Computed values

| compound | theory | remark | result |
|---|---|---|---|
| I4/mcm Hf2Si(101) on R-3c Al2O3(11-23), fit 2 | r2SCAN+rVV10 | - | shortest distance across 2.04 Å; interface dipole 0.191 eV |
| orthorhombic CaTiO₃ (100) on cubic GaSb (110) | r2SCAN+rVV10 with HSE06 band edges | - | valence offset (film less substrate) -3.88 eV; conduction offset (film less substrate) -0.565 eV |
| MgBr₂/In2Se3-oct heterobilayer | r2SCAN+rVV10 with HSE06 band edges | - | electron barrier from the lower sheet into the upper 3.25 eV |
| film of tetragonal TiAl (110) on hexagonal YSF (10-10) | r2SCAN+rVV10 | this method failed a lab check: work of separation | work of separation 0.804 J/m² |
| MoTe₂/MoTeS heterobilayer | r2SCAN+rVV10 with HSE06 band edges | this method failed a lab check: barrier for holes | hole barrier from the lower sheet into the upper -1.00 eV |
| film of cubic Pt (111) on monoclinic TaTe₂ (20-1) | r2SCAN+rVV10 | - | work of separation 1.59 J/m²; shortest distance across 2.55 Å; contact potential 0.901 eV |
| YOI/SiH heterobilayer | r2SCAN+rVV10 with HSE06 band edges | this method failed a lab check: barrier for holes | hole barrier from the lower sheet into the upper 1.29 eV |
| I4/mmm In(101) on P6/mmm AlB2(10-11), fit 4 | r2SCAN+rVV10 | - | work of separation 1.13 J/m²; shortest distance across 2.47 Å; contact potential -0.550 eV |